r2SCAN+U predicts that KCo2O3 in Cc has a crystal density of 4.03 g/cm3 and a decomposition energy ΔEd (compound minus competing phases) of 14 meV atom⁻¹. DFT (r2SCAN) gives Tl3ScF6 in C2/m (no spin) a cell volume per atom of 18.1 Å³/atom. DFT (r2SCAN) gives orthorhombic Y2FeC4 in Ibam a computed bandgap energy of 0.00 eV. Experiment gives Y2FeC4 (Ibam) a band gap of 0 eV (a metal, no gap). r2SCAN+rVV10 gives NaInS2 in Cm a formation energy from the elements of -1.07 eV per atom. DFT (r2SCAN) gives tetragonal CaIrGe3 in I4mm a cell volume per atom of 19.5 Å³/atom. hybrid DFT (HSE06) gives monoclinic Rb2CuTaSe4 in C2 a computed smallest direct gap of 2.82 eV. r2SCAN+U+rVV10 predicts that Tl2NiCoCl6 in P21/m has a crystal density of 5.29 g/cm3 and a decomposition energy ΔEd (compound minus competing phases) of 3 meV atom⁻¹. r2SCAN+D3 predicts that orthorhombic NbON in Pmmn has a crystal density of 5.73 g/cm3 and a decomposition energy ΔEd (compound minus competing phases) of 159 meV atom⁻¹. r2SCANh gives rhombohedral CuFeF6 in R-3 a cell volume per atom of 12.0 Å³/atom. DFT-PBE predicts that rhombohedral EuMoN2 in R-3m has a rigidity modulus of 122 GPa and a Young's modulus E of 307 GPa. DFT (r2SCAN) gives tetragonal GdMoGe in P4/nmm a formation energy from the elements of -0.52 eV per atom. DFT-PBE gives tetragonal NpRh2Ge2 in I4/mmm a cell volume per atom of 17.9 Å³/atom. r2SCAN+rVV10 predicts that Rb6AuBiTe in Imm2 has a crystal density of 3.79 g/cm3, a decomposition energy ΔEd (compound minus competing phases) of 69 meV atom⁻¹ and an atomization energy per atom of 2.15 eV per atom. r2SCAN+rVV10 gives trigonal MgHgI2 in P-3m1 a crystal density of 5.62 g/cm3, a decomposition energy ΔEd (compound minus competing phases) of 87 meV atom⁻¹ and an atomization energy per atom of 2.20 eV per atom. r2SCAN+D3 gives 4H diamond (C) in P63/mmc a formation energy from the elements of 0.11 eV per atom. Measurements on C (diamond, Fd-3m) find a formation enthalpy of 1.9 kJ/mol (298 K, calorimetry). r2SCAN+rVV10 predicts that Ra3SrTe4 in Pm-3m has a cell volume per atom of 44.8 Å³/atom. hybrid DFT (HSE06) predicts that Rb2TlNbSe4 in I-42m has a computed smallest direct gap of 2.75 eV and a computed energy gap including spin-orbit interaction of 2.46 eV. DFT (r2SCAN) predicts that monoclinic CsKAs2O6 in C2 has a r2SCAN electronic dielectric constant of 2.45. r2SCAN+D4 gives SBr2 in Aea2 a computed bandgap energy of 1.73 eV. DFT (r2SCAN) predicts that KB2F7 in P212121 has a formation energy from the elements of -3.14 eV per atom. DFT (r2SCAN) predicts that trigonal Ba3Hf2GeO9 in P-3m1 has a crystal density of 8.04 g/cm3, a decomposition energy ΔEd (compound minus competing phases) of 31 meV atom⁻¹ and an atomization energy per atom of 6.46 eV per atom. DFT (r2SCAN) predicts that C11b Cr2Al (spin-unpolarized) has a crystal density of 5.87 g/cm3, an atomization energy per atom of 3.49 eV per atom and a D(EF) of 0.86 per eV per atom. As measured, Cr2Al (I4/mmm) has a density of 5.633 g/cm³ (X-ray). r2SCAN+U gives triclinic CuVF7 in P-1 a magnetic moment per atom of 0.00 Bohr magnetons per atom. r2SCAN+rVV10 predicts that tetragonal NaAlS2 in I4/mcm has a cell volume per atom of 19.6 Å³/atom.